Simulation summary

crystal  symmetry  system  functional  remark  result
TiSnSSe₃  Cm  -  HSE06+D3(BJ)  doubtful  density of states within about 0.4 eV of the Fermi level 0.145 states/eV per atom
ScOBr (scandium oxybromide)  -  Zr(Sc) in a sheet, 1/8 substitution  r2SCAN meta-GGA  -  net spin moment of the cell 1 μB; largest spin moment on one atom 0.372 μB
CsY2TlSe4  P-6m2  (11-20) surface, 8.3 Å film  SevenNet-l3i5 (machine-learned potential)  -  surface energy 0.42 J/m2
Np (neptunium)  P4/nmm  (100) face, slab thickness = 9.1 Å  r2SCAN+SOC  -  work function 3.62 eV
Ir₂PtNiAl₄  P4mm  -  MACE-MPA-0 (machine-learned potential)  without LO-TO splitting  highest zone-center phonon frequency 379 cm-1
Rh₂ZnSn₄  R-3m  -  r2SCAN meta-GGA  -  formation energy -0.32 eV/atom
BaSrPBr  R3m  neutral Vac(Sr), 28-site supercell  HSE12s  -  computed widest gap near the Fermi level 1.048 eV; computed gap between filled and empty levels 0.598 eV; net spin moment of the cell 2 μB; largest spin moment on one atom 0.244 μB
β-manganese tetraborate  -  -  GGA-PBEsol  -  largest spin moment on one atom 4.481 μB
PtAuAg₂  C2/m  -  GGA-PBEsol  -  formation energy -0.03 eV/atom
GeSi3  Pmmn  (100) surface, 11.7 Å film, hydrogen-capped  GGA-PBEsol  -  electron affinity 3.68 eV
La₄AsTe₃  Cmmm  Cl(Te) (site 2 of 2), 1/12 substitution  DFT-LDA  -  density of states within about 0.4 eV of the Fermi level 0.492 states/eV per atom
B2 CaPd  -  -  r2SCAN meta-GGA  -  computed band gap 0.00 eV